CH3CHCH2 adsorbed on Ir(211) precovered with 7.3 CO per nm², 1.09 nm² cell; rev-vdW-DF2 (remark: the layer rearranges into a higher form than its reference, and a lower one may exist; the layer has a lower arrangement that the search missed); minimum adsorbate–surface C–Ir distance: 2.12 Å; longest C–H bond in the adsorbed species: 1.11 Å; longest C–C bond in the adsorbed species: 1.52 Å